Compound & Method & Remark & Rate per path of hopping in the easiest direction (25 °C) [s⁻¹] & Rate per path of hopping in the easiest direction (100 °C) [s⁻¹] & Rate per path of hopping in the easiest direction (250 °C) [s⁻¹] & Rate per path of hopping in the easiest direction (400 °C) [s⁻¹] \\
\hline
a single Na adatom on Cu(110) & transition-state theory on PBEsol with r2SCAN+rVV10's prefactor & the same calculation in r2SCAN+rVV10 missed its lab check on barriers; only a scale, as the barrier is under 3 kT & 1.8e+11 & 2.8e+11 & 4.5e+11 & 5.9e+11 \\